Computed values

Crystal, Symmetry, System, Functional, Remark, Result
free-standing fluorite (Fm-3m) CeO2(111) slab with 6 cation layers, -, "1×2 cell, bare, doped with 1 Hf for Ce per 102 Å² cell, dopants in the outermost cation layer", r²SCAN+rVV10, not checked against measurements, solution energy (taking up monoclinic HfO2 and giving off fluorite CeO2) 0.949 eV per Hf; change on doping in the vacuum-level step (face near the dopants minus far face) 0.03 eV
clean InP(111)A-(2×2) surface, -, "reaction AsH2C(CH3)3(g) → AsHC(CH3)3* + H* (dissociative adsorption; AsHC(CH3)3 goes to the In atom and H to the P atom) at two bonded surface atoms (bare In and bare P), 1.80 nm² cell", rev-vdW-DF2//r²SCAN+rVV10, not checked against measurements, adsorption energy before reaction (negative if bound) -0.59 eV; reaction energy (from the separated reactants to the product) -0.79 eV
a-In-W-O (In:W = 14:1) containing an H_i defect, -, 156-atom sample no. 6, r²SCAN, a learned potential made the glass; not checked against measurements, "mean energy over all O sites, relative to the most stable form found (charge +1) 1.05 eV; standard deviation of the energy over all O sites (charge +1) 0.40 eV"
12.5 cat.% Gd + 6.25 cat.% Si co-doped tetragonal Hf0.5Zr0.5O2 (P42/nmc) with compensating O vacancies on 3.12% of O sites, -, "stress-free, one quasi-random Hf13Zr13Gd4Si2O62 cell", r²SCAN+rVV10, "this method missed its lab check; the tetragonal cell is distorted, and is tetragonal only on average", mean static permittivity (at fixed strain) 29.5; lowest principal static permittivity (at fixed strain) 26.3; middle principal static permittivity (at fixed strain) 30.2; highest principal static permittivity (at fixed strain) 31.9
reaction Pt(CH3)3(Cp)* → Pt(CH3)3* + (Cp)* on Si-terminated PtSi(011) (axes b < a < c) precovered with 2.5 H per nm², -, 1.58 nm² cell, r²SCAN+rVV10//rev-vdW-DF2, "the same calculation in rev-vdW-DF2 missed its lab check on clean surfaces' barriers; the path may rise further; any barrier to entering the layer is left out; only an estimate, as no saddle converged", energy of the transition state relative to the gas-phase reactant -0.67 eV
the reaction HCHO* → CH2* + O* on Ir(111) precovered with 2.9 PF3 per nm², -, 1.03 nm² cell, rev-vdW-DF2, -, C-O distance in the transition state (breaking bond) 2.16 Å; magnitude of the transition state's imaginary frequency (rigid slab) 370 cm-1; net Bader charge on the adsorbate in the transition state -0.66 e; zero-point correction to the forward barrier -0.08 eV
post-reaction complex of the ligand exchange Mo(CH3)Cl3 + Al(CH3)3 → Mo(CH3)2Cl2 + Al(CH3)2Cl in the gas phase, -, triplet, ωB97X-D3(BJ), -, Mo-Cl distance (bond that the reaction breaks) 2.54 Å; Mo-Cl Mayer bond order (bond that the reaction breaks) 0.54; Al-C distance (bond that the reaction breaks) 4.08 Å; Al-C Mayer bond order (bond that the reaction breaks) 0.00; Mo-C distance (bond that the reaction forms) 2.06 Å; Mo-C Mayer bond order (bond that the reaction forms) 1.17
fluorinated (110) face of rutile-phase SnO2 carrying 9.3 fluorine atoms per square nanometer, -, "reaction Sn* + 4 F* + Zn(C2H5)2(g) → Sn vacancy + SnF3(C2H5)(g) + ZnF(C2H5)(g) at a top Sn atom (originally bonded to 5 O and 1 F), 1.29 nm² cell", ωB97M-V//r²SCAN+rVV10, r2SCAN+rVV10 missed its lab check on which materials etch; sensitive to the slab's thickness, overall reaction energy per atom removed 4.94 eV
Sb2Te3, -, "antimony recoil atom, tetradymite structure, bonded to 6 Te, 140-atom cell at 0 K, at r2SCAN+rVV10's lattice, kicked along [-0.38 -0.62 1 0.15], 31° from pointing at a bonded neighbour, on a line that passes 1.5 Å from the Te atom 2.6 Å ahead, one trajectory after a recoil of 7.57 eV", RPBE on r²SCAN geometries, not checked against measurements, energy stored in the relaxed damage 1.13 eV
gas-phase dissociative ionization e⁻ + CrO2H(NMe2) → CrO2H + NMe2⁺ (rearranged) + 2 e⁻, -, -, r²SCAN-D4//ωB97X-D3(BJ), not checked against measurements; the double hybrid and the other functionals disagree, thermochemical threshold energy at 0 K 9.44 eV
reactant-side complex in the gas-phase protolytic ligand exchange ScBr3 + CH3CH(CH3)OH → Sc(CH3CH(CH3)O)Br2 + HBr, -, singlet, ωB97X-D3(BJ), -, entropy at 298 K and 1 bar relative to the separated reactants -166.7 J/(mol K); total Hirshfeld charge on the first reactant's atoms -0.32 e
TiSi, Pnma, "vacancy-assisted Cr migration, on Ti's site, paired with a vacancy of Ti, axes b < c < a", r²SCAN, -, Bader charge of Cr (at the transition state) 0.66 e; magnetic moment of Cr (at the transition state) 2.48 μB; relaxation volume (at the transition state) 1.5 Å³; shortest Cr-Si distance (at the transition state) 2.52 Å; shortest Cr-Ti distance (at the transition state) 3.19 Å
"(NH2 + H)/AlN(10-10) (one Al-NH2 bond per top Al, one N-H bond per top N)", -, "surface N atom (bonded to H and Al, and to Si of the adsorbate; accepting an H bond from N; level with the adsorbate-free surface's top heavy atom) beside the adsorbed product of the step N-H* + SiCl4 → N-SiCl3* + HCl, coverage 1.08 per nm²", PBEsol ΔSCF on r²SCAN+rVV10 geometries, "its lab check passed, but had no case like this; the product may have lower forms", "core-level N 1s binding energy (from the vacuum level of the adsorbate-free surface, calibrated to one measured line) 401.06 eV; core-level N 1s binding-energy shift (relative to the substrate's own line) 0.12 eV"
additional H atom in a-Ta50Si20N30, -, "in one cell, at the highest saddle of the easiest endless path, with nearby atoms Si 1.53, Ta 2.23, Ta 2.41 Å away, without zero-point energy", r²SCAN, not checked against measurements; for H in metallic glasses such barriers are mostly above the measured ones; a learned potential made the glass, "activation energy of permeation (per atom, from H2 gas) 0.98 eV; activation energy of diffusion 1.20 eV"
ordered Hf0.5Zr0.5O2, Pc, "Sr–W defect pair (SrHf–WHf), polar orthorhombic phase, Hf and Zr in alternate (001) planes, charge +1, spin 1/2, about C1 symmetry, nucleus: Zr with 7 O at 2.03 to 2.29 Å, 4.02 Å from the atom with the most spin", PBEsol on HSE06 geometries, this charge is never the stable one, quadrupole coupling eQVzz/h of ⁹¹Zr 21.8 MHz; net spin on the atom (in its Voronoi cell) 0.010 electrons
"Ge(100)-2×1 surface saturated with H–Ge–Ge–OH dimers, all oriented the same way within a row", -, "B atom (in BCl2; bonded to 2 Cl, and to O of the surface) of reacted BCl3 (split into BCl2HO (with OH from the slab, with no bond to the surface) and Cl (on Ge)), coverage 0.78 per nm²", PBEsol ΔSCF on r²SCAN+rVV10 geometries, "not checked against measurements; other products may be lower; less sure, as electrons probably drifted into a level that the hole pulls down", core-level B 1s binding-energy shift (relative to B bonded to 3 Cl in gaseous BCl3) -2.55 eV